[ωB97M-V/SMD//B3LYP-D4] aqueous PAA + HF oxidation of the Ge–Si bond of GeH2(OH)–SiH3, a SiGe cluster model, 3 additional explicit water molecules, 1 M preassociated etchant, stepwise oxidation (remark: this method missed its lab check; the change with temperature is unreliable; ωB97M-V's barriers for Ge and SiGe are far above those from measured etch rates): Gibbs free energy barrier at 80 °C (largest rise from the reactants or any preceding minimum) = 97.4 kJ mol⁻¹, log10 of the reaction rate per bond in 1/s from the Eyring equation at 80 °C with the preassociated etchant complex at 1 M = -1.5
[ωB97M-V/SMD//B3LYP-D4] NH2O⁻-induced Si–H bond rupture in Si(SiH3)F2-H (a molecular model of silicon) in aqueous media, with 3 extra explicit water molecules and 1 M etchant, via an associative route (remark: this method missed its lab check; the change with temperature is unreliable): ΔG‡ at 80 °C (maximum rise in G from the reactants or any prior on- or off-path minimum) = 61.1 kJ mol⁻¹, log10 of the reaction rate per bond in 1/s from the Eyring equation at 80 °C with 1 M etchant = 3.8
[ωB97M-V/SMD//B3LYP-D4] NH2O⁻ etching step breaking the Si-H bond of Si(OH)-H on an edge of a ten-atom silicon cage cluster (H-capped, (100)-face-like), aqueous, with 3 extra explicit water molecules and 1 M etchant, via an associative route (remark: this method missed its lab check; the change with temperature is unreliable): Gibbs free energy barrier at 80 °C (largest rise from the reactants or any preceding minimum) = 52.7 kJ mol⁻¹, log10 of the reaction rate per bond in 1/s from the Eyring equation at 80 °C with 1 M etchant = 5.1
[ωB97M-V/SMD//B3LYP-D4] OH⁻-mediated Ge–Si bond scission in the SiGe model cluster Ge(SiH3)(OH)2-SiH3 in water, 1 further explicit water, etchant at 1 mol/L, associative path (remark: this method missed its lab check; the change with temperature is unreliable; with so few waters the barrier may be far off; ωB97M-V's barriers for Ge and SiGe are far above those from measured etch rates): Gibbs free energy barrier at 80 °C (largest rise from the reactants or any preceding minimum) = 59.4 kJ mol⁻¹, log10 of the reaction rate per bond in 1/s from the Eyring equation at 80 °C with 1 M etchant = 4.1